First-principles data

compound & space group & system & method & remark & energy of substitution [eV] \\
\hline
1T-TiS$_{2}$ & - & Sb-on-S substitution (Sb$_\text{S}$), substitution level 1/18 & DFT (LDA) & - & 2.1 \\
C15 Laves phase TaV$_{2}$ & - & Nb-on-Ta substitution (Nb$_\text{Ta}$), substitution level 1/8 & PET-OMat-S (machine-learned potential) & - & 0.2 \\
LiZrPdIn & F-43m & Cd-on-In substitution (Cd$_\text{In}$), substitution level 1/8 & optB88-vdW & doubtful: it includes the strain energy of another functional's geometry & 0.9 \\
cubic BaFeO$_{3}$ & - & Ge-on-Fe substitution (Ge$_\text{Fe}$), substitution level 1/7 & DFT-PBEsol & - & -0.7 \\
palmierite-type Ba$_{3}$Nb$_{2}$O$_{8}$ & - & Sb-on-Nb substitution (Sb$_\text{Nb}$), substitution level 1/4 & MACE-MPA-0 (machine-learned potential) & - & 4.7 \\
Mg$_{2}$HgZnTe$_{4}$ & Pm & Bi-on-Te substitution (Bi$_\text{Te}$) (next to 1 Hg, 1 Mg and 2 Zn), substitution level 1/16 & AM05 & - & 1.8 \\
CuAlI$_{4}$ & I-4 & In-on-Al substitution (In$_\text{Al}$), substitution level 1/5 & DFT (r2SCAN) & - & 0.6 \\
ScO$_{2}$ & C2/m & Lu-on-Sc substitution (Lu$_\text{Sc}$), substitution level 1/8 & mBEEF & doubtful: it includes the strain energy of another functional's geometry & 0.0 \\
Cd5ZnS3Te3 & Cm & Ga substituting for Cd (site 2 of 5), 1 in 15 & DFT (LDA) & doubtful & 0.7 \\
CdHg$_{2}$ZnS$_{4}$ & P3m1 & Sb-on-Cd substitution (Sb$_\text{Cd}$), substitution level 1/4 & vdW-DF3-opt2 & doubtful: it includes the strain energy of another functional's geometry & 2.3 \\
WMo$_{3}$Se$_{5}$Te$_{3}$ & Pm & I-on-Te substitution (I$_\text{Te}$) (site 2 of 3), substitution level 1/6 & rVV10 & - & 0.6 \\
Y$_{6}$NiSb$_{2}$ & P-62m & Ta-on-Y substitution (Ta$_\text{Y}$) (11-fold site), substitution level 1/18 & hybrid DFT (HSE06) & doubtful & 2.4 \\